normal spinel magnesium aluminate, Mg-site Bi by r²SCAN → distance from the Bi atom to its nearest neighbour, O (charge +3) 2.00 Å, displacement of the Bi atom from the lattice site (charge +3) 0.01 Å, distance from the Bi atom to its nearest neighbour, O (charge 0) 2.13 Å, displacement of the Bi atom from the lattice site (charge 0) 0.32 Å, distance from the Bi atom to its nearest neighbour, O (charge -1) 2.16 Å, displacement of the Bi atom from the lattice site (charge -1) 0.43 Å